DFT results

Hf3Si (space group P42/n), compare: mixture
functional: GGA-PBEsol
PBEsol equilibrium volume: 19.30 Å³/atom
PBEsol formation energy: -0.558 eV per atom

WSi (space group P4/nmm), compare: mixture
functional: GGA-PBEsol
PBEsol equilibrium volume: 13.90 Å³/atom
PBEsol formation energy: -0.339 eV per atom

TiW3 (space group Fm-3m), compare: mixture
functional: GGA-PBEsol
PBEsol equilibrium volume: 15.51 Å³/atom
PBEsol formation energy: -0.071 eV per atom

Ga2Hf5N3 (space group R-3m), compare: mixture
functional: GGA-PBEsol
PBEsol equilibrium volume: 14.36 Å³/atom
PBEsol formation energy: -1.346 eV per atom